Calculated properties

crystal	system	theory	remark	core-electron binding-energy shift of O 1s relative to O bonded to H and C in Hhfac vapour [eV]
hydroxylated monoclinic HfO2(-111), with 2.3 terminal OH, 2.3 bridging OH and 2.3 H2O per nm²	O atom (bonded to H and C; accepting an H bond from O, donating an H bond to O) of intact adsorbed hexafluoroacetylacetone (enol), coverage 0.76 per nm²	HSE06 ΔSCF on r2SCAN+rVV10 geometries	not checked against measurements; at best metastable, as a reacted form is lower; a bond of the surface opens	-2.80